r2SCAN+rVV10 predicts that the (101) surface of Co4PdAl5 (P4/mmm) (5.5 Å film) (remark: doubtful: it includes the strain energy of another functional's geometry) has an E_surf of 2.58 J m⁻².

DFT-HSE06 predicts that Mo₂Co₅Rh (Amm2, #38) has a computed band-gap energy of 0.00 eV.

DFT-PBEsol predicts that Sr6N2OF3 (C2/m) has a K0 of 50 GPa.

r2SCAN+rVV10 gives the (1 1 0) surface plane of MgSc₂Ni (P4/mmm, #123) (4.5 Å thick film) a workfunction of 3.43 eV.

DFT-PBEsol gives CuHfP2 (P4/nmm) a K0 of 154 GPa.

DFT-r2SCAN gives a neutral oxygen interstitial (Oᵢ) in Ba₄ScNb₃O₁₂ (Im-3m, #229) (40-atom simulation cell, with respect to the elemental phases) a defect formation energy of -1.23 eV.

PET-OMat-S (machine-learned potential) predicts that the (010) surface of RbKSe5 (Cm) (12.6 Å film) has an E_surf of 0.17 J m⁻².

DFT-HSE06 gives aluminum incorporated on the boron sublattice (Al_B) in La₂RhNiB₂N₂ (P-4m2, #115) (25% Al substitution) an average DOS within approximately ±0.4 eV of the Fermi level of 0.263 states/eV per atom.